DFT results

When carbon at a coherent Σ3 (111)[1-10] twin boundary in face-centered cubic iridium (interstitial impurity, 1.3 impurity atoms per nm²) is calculated with PBEsol with spin–orbit coupling + Landauer transport (remark: the same calculation in r2SCAN missed its lab check on pure metals' clean boundaries; the solute hardly binds there; the solute's site lies off the boundary plane; may not be converged), the solute-induced increase in specific grain boundary resistance is 0.039 fΩ m², the areal resistance is 0.177 fΩ m², the mean electron reflection probability is 24.3 % and the area-normalised Landauer conductance, G/A is 1.373 ×10¹⁵ S/m².